1. SiOCH, modeled as methylated amorphous SiO2 with 2.8 Si-CH3 and 1.4 OH per nm², reaction O-H* + Ru(tmm)(CO)3 → O-Ru(CO)3(tmm·H)* (Ru(tmm)(CO)3 = tricarbonyl(trimethylenemethane)ruthenium) at a full inhibitor layer of (dimethylamino)dimethyl(3,3,3-trifluoropropyl)silane (bound by SiMe2(C2H4CF3)(NMe2) + H* → SiC5H10F3* + C2H7N; 0.7 per nm²), 1.45 nm² cell, gas at 10 Pa: transition-state theory on HSE06-D3(BJ)//r2SCAN+rVV10 (remark: not checked against measurements; an unconfirmed saddle; includes a rearrangement of the surface; one patch of a glass that a learned potential made; the product can fall back, so it assumes a further step that takes 1 s; the slab may have a lower form; with estimated vibrations) log10 of the site-normalised net rate (s⁻¹) at 150 °C, parallel reactions not considered -21.8, log10 of the site-normalised net rate (s⁻¹) at 250 °C, parallel reactions not considered -20.3, log10 of the site-normalised net rate (s⁻¹) at 350 °C, parallel reactions not considered -19.3
2. clean (110) surface of molybdenum, reaction [C4H9S]* + Mo(C6H6)2 → [C4H9S]Mo(C6H6)* + C6H6 at a full inhibitor layer of butanethiol (bound by BuSH → C4H9S* + ½ H2; 5.9 per nm²), 1.54 nm² cell, gas at 10 Pa: transition-state theory on r2SCAN+rVV10 (remark: not checked against measurements; a structure isn't fully relaxed; from a constrained structure, not a true saddle; the final products' energy is unknown; with estimated vibrations) log10 of the site-normalised net rate (s⁻¹) at 150 °C, parallel reactions not considered -75.8, log10 of the site-normalised net rate (s⁻¹) at 250 °C, parallel reactions not considered -61.5, log10 of the site-normalised net rate (s⁻¹) at 350 °C, parallel reactions not considered -51.7
3. clean (111) surface of platinum, reaction MoO2Cl2 → MoO2Cl* + Cl* at a full inhibitor layer of butanethiol (bound by BuSH → C4H9S* + ½ H2; 5.4 per nm²), 1.67 nm² cell, gas at 10 Pa: transition-state theory on optB88-vdW//r2SCAN+rVV10 (remark: not checked against measurements; from a constrained structure, not a true saddle; the product can fall back, so it assumes a further step that takes 1 s; the top may be a constrained point on the way into the layer; with estimated vibrations) log10 of the site-normalised net rate (s⁻¹) at 250 °C, parallel reactions not considered -21.9, log10 of the site-normalised net rate (s⁻¹) at 400 °C, parallel reactions not considered -19.9, log10 of the site-normalised net rate (s⁻¹) at 550 °C, parallel reactions not considered -18.6
4. 2×1-reconstructed Si(100) with both atoms of each dimer terminated by one H apiece, reaction [C4H9O3P]H* + Hf(NMe2)4 → [C4H9O3P]Hf(NMe2)3* + HNMe2 (Hf(NMe2)4 = tetrakis(dimethylamido)hafnium) at a full inhibitor layer of butylphosphonic acid (bound by BuPO3H2 + H* → PC4H10O3* + H2; 5.1 per nm²), 1.18 nm² cell, gas at 10 Pa: transition-state theory on HSE06-D3(BJ)//r2SCAN+rVV10 (remark: not checked against measurements; from a constrained structure, not a true saddle; the final products' energy is unknown; with estimated vibrations) log10 of the site-normalised net rate (s⁻¹) at 150 °C, parallel reactions not considered -52.6, log10 of the site-normalised net rate (s⁻¹) at 250 °C, parallel reactions not considered -43.6, log10 of the site-normalised net rate (s⁻¹) at 350 °C, parallel reactions not considered -37.4